Calculated properties

Compound; Case; Method; Remark; Result
otherwise H-covered 4H-SiC(000-1) with bilayer steps; "reaction CH3Cl(g) → CH3* + Cl* (dissociative adsorption; CH3 goes to the Si atom and Cl to the C atom) at an atom of a step's edge and the lower terrace's nearest (bare Si and bare C), 2.62 nm² cell"; HSE06-D3(BJ)//r²SCAN+rVV10; not checked against measurements; "adsorption energy prior to reaction, negative for binding -0.90 eV; reaction energy ΔE, separated reactants → product -2.84 eV; reaction energy at the most stable site found, from separated reactants to product -4.04 eV"
electron-attachment-induced cleavage of vapor-phase MgClBr into neutral MgCl and the atomic bromine anion; -; PBE0-D3(BJ)//ωB97X-D3(BJ); not checked against measurements; thermodynamic threshold energy at 0 K 0.75 eV